First-principles data

When GeSiCSn (No. 25) is calculated with WC, the electronic density of states near the Fermi level (within about 0.2 eV) is 0.271 states/eV per atom and the mean Fermi speed is 8.281 10⁵ m/s. When Pt7Ga (No. 225) is calculated with WC, the theoretical VBM–CBM gap is 0.0 eV. When TaLuO4 (No. 119) is calculated with MACE-MPA-0 (machine-learned potential), the C44 is 31.11 GPa and the Poisson's ratio from the Hill-averaged bulk and shear moduli is 0.369. When WNbSe3Te (No. 156) (-1% strain applied along the [1-100] axis) is calculated with r2SCAN+D3(BJ), the theoretical VBM–CBM gap is 0.0 eV. We ran PBE+U on La3FeWO9 (P63) and found that its lattice parameter along the a axis is 9.548 Å and its unit-cell parameter c is 5.391 Å. When Lu2GaAlO6 (Cm) is calculated with PET-OMat-S+D3(BJ) (machine-learned potential), the atomic volume is 12 A^3/atom. When ordered Ge0.75Si0.25 (No. 115) is calculated with DFT (r2SCAN), the C33 is 137.3 GPa, the C44 is 71.11 GPa, the Poisson's ratio from the Hill-averaged bulk and shear moduli is 0.196, the Vickers hardness (empirical model) is 8.933 GPa, the polycrystalline longitudinal sound velocity is 5.815 km/s and the polycrystalline transverse sound velocity is 3.575 km/s. When ordered CdS0.6Te0.4 (No. 160) is calculated with PET-OMat-S (machine-learned potential), the enthalpy of formation is -0.5 eV atom⁻¹. When W3VO8 (C2/m) is calculated with WC, the atomic volume is 11 A^3/atom. We ran WC on monoclinic TaBiBa2O6 (-0.5% isotropic strain within the (100) plane) and found that its atomic volume is 16 A^3/atom. We ran PET-OMat-S (machine-learned potential) on Fe2CoMn (P4/mmm) and found that its Hill shear modulus is 84.91 GPa, its Young's modulus (Voigt–Reuss–Hill average) is 222.6 GPa, its C11 is 269.3 GPa, its C12 is 170.3 GPa, its C13 is 155.2 GPa and its C33 is 263.6 GPa. We ran DFT-PBE on ordered W0.5Mo0.5O3 (No. 4) (remark: doubtful: it includes the strain energy of another functional's geometry) and found that its enthalpy of formation is -2.1 eV atom⁻¹. We ran DFT-PBEsol on ordered Sn0.125Si0.875C (No. 156) ([0001] axis strained by -3%, remaining dimensions unchanged) (remark: without LO-TO splitting) and found that its highest Γ-point phonon frequency is 983 1/cm. We ran DFT-PBE on Ta5CAs4 (No. 166) (3 GPa) and found that its electronic density of states near the Fermi level (within about 0.2 eV) is 0.659 states/eV per atom. We ran DFT-PBEsol on Ca3AsI3 (No. 221) (remark: without LO-TO splitting) and found that its highest Γ-point phonon frequency is 187 1/cm. When ZnCdEuP2 (No. 156) (+3% (11-20) biaxial strain, out-of-plane dimension fixed) is calculated with DFT-PBEsol, the largest atomic spin magnetic moment is 6.572 μ_B, the strain-induced change in total energy is 16.55 meV per atom and the average in-plane stress (σxx + σyy)/2 (tensile > 0) is 4.149 GPa.